First-principles data

Q: What does r2SCAN+U give for molybdenum oxide (Mo8O21) (R-3m)?
A: The enthalpy of formation is -1.90 eV/atom.

Q: What does r2SCAN give for lutetium iridium oxide (LuIrO4) (P2/c)?
A: The calculated band gap Eg is 0.00 eV.